Task: estimate the HSEsol result for GaAl2P2As in Imm2.
Answer: theoretical bandgap 2.0 eV

Task: estimate the r²SCAN+D3(BJ) result for AgHS in Aem2, orthorhombic (+0.75% equibiaxial strain in (100)).
Answer: theoretical bandgap 2.2 eV

Q: What does RS-DDH give for MgS3Te2Zn4 in Imm2, orthorhombic?
A: The theoretical bandgap is 2.1 eV.

Q: What does GW (G₀W₀@PBE) give for CuPt-ordered GaAlAs2 in R3m?
A: The theoretical bandgap is 0.7 eV.

Task: estimate the hybrid DFT (HSE06) result for AlB2N3 in Cm (at 7.5 GPa).
Answer: theoretical bandgap 3.9 eV

Task: estimate the hybrid DFT (HSE06) result for AsNbSbTa in Imm2, orthorhombic.
Answer: theoretical bandgap 0.0 eV

Task: estimate the DFT (r2SCAN) result for Al2La3 in Immm, orthorhombic.
Answer: theoretical bandgap 0.0 eV

Task: estimate the DFT (LDA) result for titanium orthosilicate (TiSiO4) in F-43m, cubic.
Answer: theoretical bandgap 3.9 eV